First-principles data

| Compound | Functional | Energy from the start [eV] |
|---|---|---|
| Si: silicon with 1 As added and 3 Si removed, in charge state −2, structure 53152e | PBEsol | -0.80 |